First-principles data

An O atom (bonded to 3 Ga at 1.81 to 1.92 Å) in amorphous Ga-Zn-O with Ga:Zn = 2:1 (defect-free, melt-quenched sample 8) was studied in HSE06 on r²SCAN geometries (remark: such values missed their lab check; a learned potential made the glass), where its quadrupole coupling C_Q of ¹⁷O equals 6.12 MHz.
Within LAK on r²SCAN geometries, an O atom (bonded to 2 In and 1 Ga; 2.87 Å from the defect) at an O vacancy (charge +2; the missing O was bonded to 3 In; nearest metals In at 2.3 Å, In at 2.6 Å, Ga at 2.9 Å, In at 3.3 Å and Ga at 3.4 Å) in amorphous In-Ga oxide (In:Ga = 2:1) (remark: such values missed their lab check; a learned potential made the glass) is found to have a quadrupole coupling C_Q of ¹⁷O of 4.15 MHz.
An O atom (bonded to 1 In and 3 Zn; 3.33 Å from the defect) at an O vacancy (charge 0; the missing O was bonded to 2 Ga and 1 Zn; nearest metals Ga at 1.3 Å, Zn at 1.9 Å, Ga at 2.7 Å, Zn at 2.8 Å and In at 3.4 Å) in amorphous mixed oxide of indium, gallium and zinc in the atomic proportions 2:1:2 was studied in r2SCAN meta-GGA (remark: such values missed their lab check; a learned potential made the glass; includes a lasting rearrangement of the glass), where its quadrupole coupling C_Q of ¹⁷O equals 2.04 MHz and its field-gradient asymmetry η equals 0.66.
An O atom (bonded to 2 In, 1 Ga and 1 Zn at 1.89 to 2.28 Å) in amorphous In-Ga-Zn oxide (In:Ga:Zn = 3:1:1) (defect-free, quenched sample 7) was studied in r2SCAN meta-GGA (remark: such values missed their lab check; a learned potential made the glass), where its quadrupole coupling C_Q of ¹⁷O equals 2.25 MHz and its field-gradient asymmetry η equals 0.81.
Within HSE06 on r²SCAN geometries, an O atom (bonded to 3 In and 1 Zn; 2.68 Å from the defect) at interstitial H (charge -1; as H on metal; nearest metals In at 1.8 Å, Ga at 1.9 Å, In at 2.5 Å, Zn at 2.6 Å and In at 3.2 Å) in amorphous In-Ga-Zn oxide (In:Ga:Zn = 2:3:1) (remark: such values missed their lab check; a learned potential made the glass; usually not the lowest form at this charge) is found to have a quadrupole coupling C_Q of ¹⁷O of -2.10 MHz.
Within r2SCAN meta-GGA, an O atom (bonded to 1 In and 3 Zn; 2.68 Å from the defect) at interstitial H (charge +1; as a hydroxyl; nearest metals Zn at 2.4 Å, Zn at 2.5 Å, Zn at 2.5 Å, Zn at 2.6 Å and Zn at 2.6 Å) in amorphous In-Zn-O with In:Zn = 1:5 (remark: such values missed their lab check; a learned potential made the glass; includes a lasting rearrangement of the glass) is found to have a quadrupole coupling C_Q of ¹⁷O of 4.30 MHz and a field-gradient asymmetry η of 0.44.
An O atom (bonded to 2 In and 2 Ga at 1.86 to 2.37 Å) in amorphous mixed oxide of indium, gallium and zinc in the atomic proportions 3:2:1 (defect-free, melt-quenched sample 8) was studied in r2SCAN meta-GGA (remark: such values missed their lab check; a learned potential made the glass; the sign means little, as η is near 1), where its quadrupole coupling C_Q of ¹⁷O equals -3.09 MHz and its field-gradient asymmetry η equals 0.98.
Within r2SCAN meta-GGA, an O atom (bonded to 1 In and 3 Zn; 2.90 Å from the defect) at an O vacancy holding one H (charge -1; as H on metal; the missing O was bonded to 1 In and 3 Zn; nearest metals In at 1.7 Å, Zn at 1.9 Å, Zn at 2.0 Å, Zn at 2.2 Å and Zn at 3.1 Å) in amorphous In-Zn-O with In:Zn = 1:3 (remark: such values missed their lab check; a learned potential made the glass; it may ionize in a larger cell; metals trap two of the electrons, and in HSE06 such forms are almost never as stable as charge +1; the sign means little, as η is near 1) is found to have a quadrupole coupling C_Q of ¹⁷O of -1.18 MHz and a field-gradient asymmetry η of 0.90.
An O atom (bonded to 1 In, 1 Ga and 2 Zn; 3.68 Å from the defect) at an O vacancy (charge 0; the missing O was bonded to 1 Ga and 2 Zn; nearest metals Ga at 1.5 Å, Zn at 1.7 Å, Zn at 2.2 Å, Zn at 3.1 Å and Zn at 3.2 Å) in amorphous mixed oxide of indium, gallium and zinc in the atomic proportions 1:1:4 was studied in r2SCAN meta-GGA (remark: such values missed their lab check; a learned potential made the glass), where its quadrupole coupling C_Q of ¹⁷O equals 2.83 MHz and its field-gradient asymmetry η equals 0.31.
An O atom (bonded to 1 In and 2 Ga; 2.65 Å from the defect) at interstitial H (charge -1; as H on metal; nearest metals Zn at 1.6 Å, Ga at 1.7 Å, Zn at 3.0 Å, Ga at 3.2 Å and In at 3.3 Å) in amorphous InGaZnO4 (cooled at 3 K/ps) was studied in HSE06 on r²SCAN geometries (remark: such values missed their lab check; a learned potential made the glass; usually not the lowest form at this charge), where its quadrupole coupling C_Q of ¹⁷O equals 4.33 MHz.
An O atom (bonded to 2 In and 1 Ga; 2.80 Å from the defect) at an O vacancy holding two H (charge +2; as one H on metal and a hydroxyl; the missing O was bonded to 2 In and 2 Zn; nearest metals In at 2.1 Å, In at 2.2 Å, Zn at 2.6 Å, Zn at 3.1 Å and Zn at 3.2 Å) in amorphous mixed oxide of indium, gallium and zinc in the atomic proportions 2:1:3 was studied in r2SCAN meta-GGA (remark: such values missed their lab check; a learned potential made the glass), where its quadrupole coupling C_Q of ¹⁷O equals 3.68 MHz and its field-gradient asymmetry η equals 0.36.
Within HSE06 on r²SCAN geometries, an O atom (neighbours Zn at 1.93 Å (which has 4 O), Zn at 1.94 Å (3 O), Zn at 2.15 Å (4 O), In at 2.22 Å (5 O); 2.66 Å from the defect) at an O vacancy holding one H (charge +1; as H on metal; the missing O was bonded to 1 In and 3 Zn; nearest metals In at 1.8 Å, Zn at 2.1 Å, Zn at 2.3 Å, Zn at 3.1 Å and Zn at 3.3 Å) in amorphous In-Zn-O with In:Zn = 1:1 (remark: such values missed their lab check; a learned potential made the glass; includes a lasting rearrangement of the glass) is found to have a quadrupole coupling C_Q of ¹⁷O of -3.64 MHz and a field-gradient asymmetry η of 0.56.
Within LAK on r²SCAN geometries, an O atom (bonded to 1 In, 1 Ga and 1 Zn; 1.72 Å from the defect) at an O vacancy holding two H (charge +2; as one H on metal and a hydroxyl; the missing O was bonded to 1 In and 2 Zn; nearest metals Zn at 1.9 Å, Zn at 2.0 Å, In at 2.1 Å, In at 3.3 Å and Ga at 3.4 Å) in amorphous mixed oxide of indium, gallium and zinc in the atomic proportions 3:1:2 (remark: such values missed their lab check; a learned potential made the glass; the sign means little, as η is near 1) is found to have a quadrupole coupling C_Q of ¹⁷O of 3.88 MHz.
An O atom (bonded to 2 In and 1 Ga; 3.20 Å from the defect) at an O vacancy with one H 3.1 Å away (charge -1; as H on metal; the missing O was bonded to 4 In; the metals nearest to the vacant site are In at 1.7 Å, In at 1.9 Å, In at 2.2 Å, In at 3.1 Å and In at 3.7 Å) in amorphous mixed oxide of indium, gallium and zinc in the atomic proportions 10:1:1 was studied in r2SCAN meta-GGA (remark: such values missed their lab check; a learned potential made the glass; it may ionize in a larger cell; metals trap two of the electrons, and in HSE06 such forms are almost never as stable as charge +1), where its quadrupole coupling C_Q of ¹⁷O equals 3.29 MHz and its field-gradient asymmetry η equals 0.68.
Within HSE06 on r²SCAN geometries, an O atom (bonded to 1 Ga and 2 Zn at 1.81 to 2.00 Å) in amorphous Ga-Zn-O with Ga:Zn = 1:5 (defect-free, melt-quenched sample 5) (remark: such values missed their lab check; a learned potential made the glass; the sign means little, as η is near 1) is found to have a quadrupole coupling C_Q of ¹⁷O of -4.06 MHz.
An O atom (bonded to 2 In and 2 Zn; 2.92 Å from the defect) at an O vacancy holding two H (charge 0; as two H on metals; the missing O was bonded to 1 Ga and 2 Zn; nearest metals Ga at 1.9 Å, Zn at 1.9 Å, Zn at 2.1 Å, Zn at 3.1 Å and Ga at 3.3 Å) in amorphous mixed oxide of indium, gallium and zinc in the atomic proportions 1:1:2 was studied in HSE06 on r²SCAN geometries (remark: such values missed their lab check; a learned potential made the glass), where its quadrupole coupling C_Q of ¹⁷O equals -3.47 MHz.